Within DFT-PBEsol, Fe6 Ga2 N1 (P4/mmm) is found to have a DOS within ~0.4 eV of E_F of 0.892 states/eV per atom, a spin polarisation near the Fermi level of -29.02 % and a maximum spin magnetic moment on a single atom of 2.284 Bohr magnetons.
The Sb(Hf) (q = 0) defect in Hf1 La3 Sb5 (P6_3/mcm) (36-atom cell) was studied in r2SCAN+SOC, where its DOS within ~0.4 eV of E_F equals 0.311 states/eV per atom.
The Li(Pd) defect in Al2 Pd1 (Fm-3m) (1 in 8) was studied in WC, where its DOS within ~0.4 eV of E_F equals 0.393 states/eV per atom.
The Hg(Al) defect (site 3 of 4) in Al4 As1 Ga4 N7 (Cm) (25% Hg) was studied in PBEsol+D3 (remark: doubtful: the k-mesh, or the interpolation on it, may be too coarse), where its DOS within ~0.4 eV of E_F equals 0.156 states/eV per atom.
Ag substituting for Hf (14-fold site) in Hf3AlN (Cmcm) (1 in 18) was studied in DFT-r2SCAN, where its DOS within ~0.4 eV of E_F equals 0.482 states/eV per atom.
Within HSE12s, orthorhombic palladium monosilicide is found to have a DOS within ~0.4 eV of E_F of 0.225 states/eV per atom.
Within DFT-r2SCAN, V substituting for Ti (next to 8 Al, 1 Ta and 3 Ti) in Ti5TaAl6 (Cmmm) (1 in 15) is found to have a DOS within ~0.4 eV of E_F of 0.695 states/eV per atom.
Within DFT-r2SCAN, Nb1 Pd2 Si2 W1 (P2_1/m) is found to have a DOS within ~0.4 eV of E_F of 0.438 states/eV per atom.
Ge1 Si14 Yb9 (R3) was studied in HSEsol, where its DOS within ~0.4 eV of E_F equals 0.382 states/eV per atom.
Ag3 Cu1 (P4/nmm) was studied in DFT (LDA), where its DOS within ~0.4 eV of E_F equals 0.283 states/eV per atom.
Within DFT-r2SCAN, Cu1 Hf1 Ir1 Sc1 (F-43m) is found to have a DOS within ~0.4 eV of E_F of 0.595 states/eV per atom.
Within DFT-r2SCAN, the Cd(Ga) defect in Au6 Ba2 Ga1 Zn1 (R-3m) (1 in 4) is found to have a DOS within ~0.4 eV of E_F of 0.388 states/eV per atom.
Within DFT-r2SCAN, the V(Al) (q = 0) defect (site 2 of 3) in Al3 Ti2 Zn3 (Pmmm) (32-atom cell) (remark: doubtful: the average over energy may be far from the value at the Fermi level itself, and can even change the other way) is found to have a DOS within ~0.4 eV of E_F of 0.418 states/eV per atom.
Fe3 Ir13 (Amm2) was studied in DFT (LDA), where its DOS within ~0.4 eV of E_F equals 1.090 states/eV per atom, its spin polarisation near the Fermi level equals 1.35 % and its maximum spin magnetic moment on a single atom equals 2.306 Bohr magnetons.
Within r2SCAN+D3(BJ)-ATM, a neutral Ir vacancy (site 2 of 3) in W2Ru3Ir3 (Pm) (32-atom cell) is found to have a DOS within ~0.4 eV of E_F of 0.597 states/eV per atom.
Hf1 Ta1 (Pm-3m) was studied in HISS, where its DOS within ~0.4 eV of E_F equals 1.417 states/eV per atom and its ΔE_mix vs. Im-3m Ta and Im-3m Hf equals 180.7 meV atom⁻¹.
Ag1 Ca4 Cd3 (Im-3m) was studied in HISS, where its DOS within ~0.4 eV of E_F equals 0.592 states/eV per atom and its excess enthalpy over a mechanical mixture of Pm-3m CaAg and Pm-3m CaCd equals 14.91 meV atom⁻¹.
The Ta(Si) (q = 0) defect (next to 1 Nb, 5 Si, 1 Ta and 3 W) in Nb1 Si6 Ta1 W1 (Fmm2) (27-atom cell) was studied in DFT-r2SCAN, where its DOS within ~0.4 eV of E_F equals 0.292 states/eV per atom.
The H(i) (q = 0) defect in Al5 Ti1 (Cmmm) (36-atom cell) was studied in HISS, where its DOS within ~0.4 eV of E_F equals 0.438 states/eV per atom.
A neutral Pt vacancy in FePtPdNi5 (P4/mmm) (32-atom cell) was studied in BEEF-vdW, where its DOS within ~0.4 eV of E_F equals 1.117 states/eV per atom, its spin polarisation near the Fermi level equals -55.15 %, its total magnetization of the cell equals 26.48 Bohr magnetons and its maximum spin magnetic moment on a single atom equals 2.930 Bohr magnetons.
Within rev-vdW-DF2, the Ge(i) (q = 0) defect in Ag4 Ba2 Ge1 Sn3 (P-4m2) (30-atom cell) is found to have a DOS within ~0.4 eV of E_F of 0.428 states/eV per atom.
Within DFT-PBEsol, the Sn(Al) defect in Al1 Ca2 Ni3 Si4 (P-4m2) (1 in 4) is found to have a DOS within ~0.4 eV of E_F of 0.397 states/eV per atom.
The Sn(Bi) defect in Bi1 Nb5 (C2/m) (1 in 4) was studied in TASK, where its DOS within ~0.4 eV of E_F equals 0.705 states/eV per atom.
Within DFT (LDA), a neutral Sn vacancy in Zr4SnPN2 (P-6m2) (32-atom cell) is found to have a DOS within ~0.4 eV of E_F of 0.415 states/eV per atom.
Co substituting for Nb in WC-type NbN (P-6m2) (1 in 18) was studied in DFT-r2SCAN, where its DOS within ~0.4 eV of E_F equals 0.152 states/eV per atom.
The As(Ti) defect (site 2 of 2) in Ni3Ti-type TiPd3 (25% As) was studied in DFT-PBEsol, where its DOS within ~0.4 eV of E_F equals 0.528 states/eV per atom.
Ge1 Ni1 Sr2 (R3m) was studied in MS-PBEl, where its DOS within ~0.4 eV of E_F equals 0.832 states/eV per atom.
Ag substituting for Zn in CePd2Zn3 (P6/mmm) (1 in 18) was studied in DFT (LDA), where its DOS within ~0.4 eV of E_F equals 1.940 states/eV per atom, its spin polarisation near the Fermi level equals 40.18 %, its total magnetization of the cell equals 4.406 Bohr magnetons and its maximum spin magnetic moment on a single atom equals 0.601 Bohr magnetons.
The Zn(Mg) (q = 0) defect in Cu1 La1 Mg1 Zn1 (F-43m) (32-atom cell) was studied in DFT-PBEsol, where its DOS within ~0.4 eV of E_F equals 0.539 states/eV per atom.
Within vdW-DF3-opt2, the Ta(Nb) defect (next to 6 S) in Nb2 Pt3 S6 Se4 (P3m1) (1 in 6) is found to have a DOS within ~0.4 eV of E_F of 0.337 states/eV per atom.
Ga3 Ru1 Sr2 (P6_3/mmc) was studied in DFT-HSE06, where its DOS within ~0.4 eV of E_F equals 0.461 states/eV per atom.
The V(Pt) (q = 0) defect (site 1 of 3) in Al1 Ge3 Pt4 Sr2 (P-4m2) (30-atom cell) was studied in r2SCAN+D3(BJ)+SOC, where its DOS within ~0.4 eV of E_F equals 0.470 states/eV per atom.